Simulation summary

r2SCAN+rVV10 gives a neutral Te atom on P's site in clean InP(001)-(2×4) in the mixed-dimer model (2.77 nm² cell) a mean length of the Te atom's bonds to the host (in the top atomic layer) of 2.90 Å, a mean length of the Te atom's bonds to the host (in the third atomic layer) of 2.94 Å, a mean length of the Te atom's bonds to the host (in the fifth atomic layer) of 2.88 Å and a mean length of the Te atom's bonds to the host (in the seventh atomic layer) of 2.86 Å.
r2SCAN+rVV10 predicts that a neutral Te atom on Si's site in Si(001)-(2×1)-Cl surface (2.36 nm² cell) has a mean length of the Te atom's bonds to the host (in the second atomic layer) of 2.70 Å, a mean length of the Te atom's bonds to the host (in the third atomic layer (between the dimer rows)) of 2.70 Å, a mean length of the Te atom's bonds to the host (in the fourth atomic layer (between the dimer rows)) of 2.71 Å, a mean length of the Te atom's bonds to the host (in the fourth atomic layer (under a dimer row)) of 2.65 Å, a mean length of the Te atom's bonds to the host (in the sixth atomic layer) of 2.67 Å and a mean length of the Te atom's bonds to the host (in the ninth atomic layer) of 2.67 Å.